Holes in PbMgF6 [R-3] was studied in r2SCAN with spin–orbit coupling (remark: The holes are so heavy that they may hop rather than move in bands, which the calculation assumes), where its Seebeck coefficient at 600 K (doping 1e+18 per cm³) equals 903 μV/K, its Seebeck coefficient at 600 K (doping 1e+19 per cm³) equals 704 μV/K, its Seebeck coefficient at 600 K (doping 1e+20 per cm³) equals 506 μV/K and its Seebeck coefficient at 600 K (doping 1e+21 per cm³) equals 308 μV/K. Hole transport in PbCuTm [P63mc, #186] was studied in r2SCAN with spin–orbit coupling (remark: The undoped crystal's own electrons and holes change the coefficient by 10 μV/K or more up to 10²⁰ per cm³ at 300 K, up to 10²¹ at 600 K and up to 10²¹ at 900 K, and the second set's often at heavier doping and lower temperature too. Those values, of which some even have their sign reversed, hang on the overlap, and on giving electrons and holes the same relaxation time. r2SCAN can close a real gap. In the DFT code and without spin-orbit coupling, HSE06 gives these bands no gap), where its Seebeck coefficient at 600 K (doping 1e+18 per cm³) equals -26 μV/K, its Seebeck coefficient at 600 K (doping 1e+19 per cm³) equals -26 μV/K, its Seebeck coefficient at 600 K (doping 1e+20 per cm³) equals -25 μV/K and its Seebeck coefficient at 600 K (doping 1e+21 per cm³) equals 4 μV/K. Holes in Cd5ZnO6 [C2/m] was studied in HSE06 with spin–orbit coupling, where its Seebeck coefficient at 600 K (doping 1e+18 per cm³) equals 821 μV/K, its Seebeck coefficient at 600 K (doping 1e+19 per cm³) equals 623 μV/K, its Seebeck coefficient at 600 K (doping 1e+20 per cm³) equals 425 μV/K and its Seebeck coefficient at 600 K (doping 1e+21 per cm³) equals 230 μV/K. Hole transport in olivine-type ScLiGeO4 was studied in r2SCAN with spin–orbit coupling, where its Seebeck coefficient at 600 K (doping 1e+18 per cm³) equals 779 μV/K, its Seebeck coefficient at 600 K (doping 1e+19 per cm³) equals 580 μV/K, its Seebeck coefficient at 600 K (doping 1e+20 per cm³) equals 383 μV/K and its Seebeck coefficient at 600 K (doping 1e+21 per cm³) equals 190 μV/K. Electrons in CaSnF6 [R-3] was studied in r2SCAN with spin–orbit coupling, where its Seebeck coefficient at 600 K (doping 1e+18 per cm³) equals -546 μV/K, its Seebeck coefficient at 600 K (doping 1e+19 per cm³) equals -349 μV/K, its Seebeck coefficient at 600 K (doping 1e+20 per cm³) equals -165 μV/K and its Seebeck coefficient at 600 K (doping 1e+21 per cm³) equals -46 μV/K. Hole transport in zircon-type SmAsO4 was studied in HSE06 hybrid DFT, where its Seebeck coefficient at 600 K (doping 1e+18 per cm³) equals 844 μV/K, its Seebeck coefficient at 600 K (doping 1e+19 per cm³) equals 646 μV/K, its Seebeck coefficient at 600 K (doping 1e+20 per cm³) equals 448 μV/K and its Seebeck coefficient at 600 K (doping 1e+21 per cm³) equals 250 μV/K. Hole transport in TaYO4 [P21/c, #14] was studied in HSE06 with spin–orbit coupling, where its Seebeck coefficient at 600 K (doping 1e+18 per cm³) equals 819 μV/K, its Seebeck coefficient at 600 K (doping 1e+19 per cm³) equals 621 μV/K, its Seebeck coefficient at 600 K (doping 1e+20 per cm³) equals 424 μV/K and its Seebeck coefficient at 600 K (doping 1e+21 per cm³) equals 234 μV/K. Within r2SCAN with spin–orbit coupling, conduction-band electrons in CdCu2SiSe2S2 [C2, #5] is found to have a Seebeck coefficient at 600 K (doping 1e+18 per cm³) of -358 μV/K, a Seebeck coefficient at 600 K (doping 1e+19 per cm³) of -175 μV/K and a Seebeck coefficient at 600 K (doping 1e+20 per cm³) of -59 μV/K. Conduction-band electrons in Sc3Cu2CsTe6 [C2/m, #12] was studied in HSE06 with spin–orbit coupling, where its Seebeck coefficient at 600 K (doping 1e+18 per cm³) equals -349 μV/K, its Seebeck coefficient at 600 K (doping 1e+19 per cm³) equals -425 μV/K, its Seebeck coefficient at 600 K (doping 1e+20 per cm³) equals -240 μV/K and its Seebeck coefficient at 600 K (doping 1e+21 per cm³) equals -78 μV/K. Holes in PbZr3O7 [P21/m] was studied in r2SCAN with spin–orbit coupling, where its Seebeck coefficient at 600 K (doping 1e+18 per cm³) equals 715 μV/K, its Seebeck coefficient at 600 K (doping 1e+19 per cm³) equals 517 μV/K, its Seebeck coefficient at 600 K (doping 1e+20 per cm³) equals 318 μV/K and its Seebeck coefficient at 600 K (doping 1e+21 per cm³) equals 121 μV/K. Holes in BeCdSn2As4 [I-42m] was studied in HSE06 with spin–orbit coupling, where its Seebeck coefficient at 600 K (doping 1e+18 per cm³) equals 540 μV/K, its Seebeck coefficient at 600 K (doping 1e+19 per cm³) equals 359 μV/K, its Seebeck coefficient at 600 K (doping 1e+20 per cm³) equals 191 μV/K and its Seebeck coefficient at 600 K (doping 1e+21 per cm³) equals 76 μV/K. Within r2SCAN with spin–orbit coupling, conduction-band electrons in ZrHfBa2S6 [Fm-3m, #225] (remark: The undoped crystal's own electrons and holes change the coefficient by 10 μV/K or more up to 10¹⁸ per cm³ at 900 K, and the second set's often at heavier doping and lower temperature too. Those values hang on the gap, and on giving electrons and holes the same relaxation time. r2SCAN usually makes a gap too narrow. HSE06 gives these bands a gap of 1.25 eV) is found to have a Seebeck coefficient at 600 K (doping 1e+18 per cm³) of -582 μV/K, a Seebeck coefficient at 600 K (doping 1e+19 per cm³) of -387 μV/K, a Seebeck coefficient at 600 K (doping 1e+20 per cm³) of -207 μV/K and a Seebeck coefficient at 600 K (doping 1e+21 per cm³) of -68 μV/K. Hole transport in Sn2RuNiNb2 [I-42d, #122] was studied in r2SCAN with spin–orbit coupling (remark: The undoped crystal's own electrons and holes change the coefficient by 10 μV/K or more up to 10¹⁹ per cm³ at 600 K and up to 10²⁰ at 900 K, and the second set's often at heavier doping and lower temperature too. Those values, of which some even have their sign reversed, hang on the gap, and on giving electrons and holes the same relaxation time. HSE06 gives these bands a gap of 0.58 eV), where its Seebeck coefficient at 600 K (doping 1e+18 per cm³) equals 109 μV/K, its Seebeck coefficient at 600 K (doping 1e+19 per cm³) equals 324 μV/K, its Seebeck coefficient at 600 K (doping 1e+20 per cm³) equals 205 μV/K and its Seebeck coefficient at 600 K (doping 1e+21 per cm³) equals 154 μV/K. Within HSE06 with spin–orbit coupling, conduction-band electrons in PbC10N2H8Br2 [C2/m, #12] is found to have a Seebeck coefficient at 600 K (doping 1e+18 per cm³) of -681 μV/K, a Seebeck coefficient at 600 K (doping 1e+19 per cm³) of -483 μV/K, a Seebeck coefficient at 600 K (doping 1e+20 per cm³) of -285 μV/K and a Seebeck coefficient at 600 K (doping 1e+21 per cm³) of -89 μV/K. Conduction-band electrons in HoRbS2 [R-3m, #166] was studied in HSE06 hybrid DFT, where its Seebeck coefficient at 600 K (doping 1e+18 per cm³) equals -616 μV/K, its Seebeck coefficient at 600 K (doping 1e+19 per cm³) equals -419 μV/K, its Seebeck coefficient at 600 K (doping 1e+20 per cm³) equals -227 μV/K and its Seebeck coefficient at 600 K (doping 1e+21 per cm³) equals -78 μV/K. Conduction-band electrons in Sr6CaZrB6O18 [R-3, #148] was studied in HSE06 with spin–orbit coupling (remark: The electrons are so heavy that they may hop rather than move in bands, which the calculation assumes), where its Seebeck coefficient at 600 K (doping 1e+18 per cm³) equals -782 μV/K, its Seebeck coefficient at 600 K (doping 1e+19 per cm³) equals -584 μV/K, its Seebeck coefficient at 600 K (doping 1e+20 per cm³) equals -385 μV/K and its Seebeck coefficient at 600 K (doping 1e+21 per cm³) equals -186 μV/K. Electrons in Li2NbO3 [C2/m] was studied in r2SCAN with spin–orbit coupling (remark: The undoped crystal's own electrons and holes change the coefficient by 10 μV/K or more up to 10¹⁸ per cm³ at 600 K and up to 10¹⁹ at 900 K, and the second set's often at heavier doping and lower temperature too. Those values hang on the gap, and on giving electrons and holes the same relaxation time. r2SCAN usually makes a gap too narrow. HSE06 gives these bands a gap of 1.64 eV), where its Seebeck coefficient at 600 K (doping 1e+18 per cm³) equals -639 μV/K, its Seebeck coefficient at 600 K (doping 1e+19 per cm³) equals -531 μV/K, its Seebeck coefficient at 600 K (doping 1e+20 per cm³) equals -335 μV/K and its Seebeck coefficient at 600 K (doping 1e+21 per cm³) equals -146 μV/K. Within HSE06 with spin–orbit coupling, conduction-band electrons in PdO2 [Pnnm, #58] is found to have a Seebeck coefficient at 600 K (doping 1e+18 per cm³) of -747 μV/K, a Seebeck coefficient at 600 K (doping 1e+19 per cm³) of -549 μV/K, a Seebeck coefficient at 600 K (doping 1e+20 per cm³) of -355 μV/K and a Seebeck coefficient at 600 K (doping 1e+21 per cm³) of -175 μV/K. Within HSE06 with spin–orbit coupling, holes in Ba2SrS3 [Immm] is found to have a Seebeck coefficient at 600 K (doping 1e+18 per cm³) of 718 μV/K, a Seebeck coefficient at 600 K (doping 1e+19 per cm³) of 520 μV/K, a Seebeck coefficient at 600 K (doping 1e+20 per cm³) of 329 μV/K and a Seebeck coefficient at 600 K (doping 1e+21 per cm³) of 171 μV/K. Within HSE06 with spin–orbit coupling, hole transport in B20 OsSi is found to have a Seebeck coefficient at 600 K (doping 1e+18 per cm³) of 612 μV/K, a Seebeck coefficient at 600 K (doping 1e+19 per cm³) of 458 μV/K, a Seebeck coefficient at 600 K (doping 1e+20 per cm³) of 265 μV/K and a Seebeck coefficient at 600 K (doping 1e+21 per cm³) of 98 μV/K. Within r2SCAN with spin–orbit coupling, conduction-band electrons in ZnBaS2 [Pnma, #62] is found to have a Seebeck coefficient at 600 K (doping 1e+18 per cm³) of -495 μV/K, a Seebeck coefficient at 600 K (doping 1e+19 per cm³) of -300 μV/K and a Seebeck coefficient at 600 K (doping 1e+20 per cm³) of -129 μV/K. Within r2SCAN with spin–orbit coupling, hole transport in MgSr2P2 [Cmc21, #36] is found to have a Seebeck coefficient at 600 K (doping 1e+18 per cm³) of 625 μV/K, a Seebeck coefficient at 600 K (doping 1e+19 per cm³) of 429 μV/K, a Seebeck coefficient at 600 K (doping 1e+20 per cm³) of 246 μV/K and a Seebeck coefficient at 600 K (doping 1e+21 per cm³) of 110 μV/K. Electrons in PbZrO3 [R-3c] was studied in HSE06 with spin–orbit coupling, where its Seebeck coefficient at 600 K (doping 1e+18 per cm³) equals -596 μV/K, its Seebeck coefficient at 600 K (doping 1e+19 per cm³) equals -399 μV/K, its Seebeck coefficient at 600 K (doping 1e+20 per cm³) equals -212 μV/K and its Seebeck coefficient at 600 K (doping 1e+21 per cm³) equals -88 μV/K. Hole transport in PtSi3As2 [P1, #1] was studied in HSE06 with spin–orbit coupling, where its Seebeck coefficient at 600 K (doping 1e+18 per cm³) equals 605 μV/K, its Seebeck coefficient at 600 K (doping 1e+19 per cm³) equals 410 μV/K, its Seebeck coefficient at 600 K (doping 1e+20 per cm³) equals 225 μV/K and its Seebeck coefficient at 600 K (doping 1e+21 per cm³) equals 81 μV/K.